Simulation summary

Compound  System  Method  Remark  Thermochemical threshold energy at 0 K [eV]
gas-phase ion-pair formation e⁻ + InH3(OMe2) → InH2(OMe2)⁺ + H⁻ + e⁻  -  r²SCAN-D4//ωB97X-D3(BJ)  not checked against measurements  8.01
the gas-phase dissociative electron attachment e⁻ + CF3CH=CHF → CF3⁻ + CHF=CH  parent molecule: (E)-1,3,3,3-tetrafluoropropene  PBE0-D3(BJ)//ωB97X-D3(BJ)  not checked against measurements  3.12
SiCl$_{3}$SiClSiCl$_{3}$ + Cl⁺ + 2e⁻ channel in the electron ionization of gas-phase Si$_{3}$Cl$_{8}$  parent molecule: octachlorotrisilane  B2GP-PLYP-D3(BJ)//ωB97X-D3(BJ)  not checked against measurements  17.31
the gas-phase dissociative ionization e⁻ + MeNHNH2 → NH2NHCH2⁺ + H + 2 e⁻  parent molecule: methylhydrazine  r²SCAN-D4//ωB97X-D3(BJ)  -  9.71
e + TaFCl → Cl + TaF+ + 2e (dissociative ionization, gas phase)  -  ωB97M-V//ωB97X-D3(BJ)  not checked against measurements; a ground state's spin is unsure  12.56
gas-phase dissociative electron attachment e⁻ + AlCpH → AlH + Cp⁻  -  CCSD(T)//ωB97X-D3(BJ)  not checked against measurements  0.27
gas-phase dissociative electron attachment e⁻ + GeCl2(NCMe) → GeCl(NCMe)⁻ (as loosely held pieces) + Cl  NCMe: acetonitrile  CCSD(T)//ωB97X-D3(BJ)  not checked against measurements  2.68
dissociative electron ionisation of an isolated Ge(SiH$_{3}$)$_{4}$ molecule into Ge(SiH$_{3}$)$_{3}$⁺, neutral SiH$_{3}$ and 2 outgoing electrons  -  CCSD(T)//ωB97X-D3(BJ)  not checked against measurements  10.12
gas-phase dissociative electron attachment e⁻ + Si(OMe)2(OEt) → Si(OMe)(OEt)⁻ + OCH3  -  r²SCAN-D4//ωB97X-D3(BJ)  not checked against measurements  2.91
dissociative attachment process e + IrO$_{2}$ → O⁻ + IrO in the gas phase  -  B2GP-PLYP-D3(BJ)//ωB97X-D3(BJ)  not checked against measurements; includes a large, rough spin-orbit shift; a ground state's spin is unsure  4.40
electron-induced heterolytic cleavage of gas-phase B(CF$_{3}$) into the B cation and the CF$_{3}$ anion  -  ωB97M-V//ωB97X-D3(BJ)  not checked against measurements  9.87
the gas-phase dissociative electron attachment e⁻ + FeI2(CO)3 → FeI(CO)3⁻ + I  -  PBE0-D3(BJ)//ωB97X-D3(BJ)  not checked against measurements; a ground state's spin is unsure  -1.16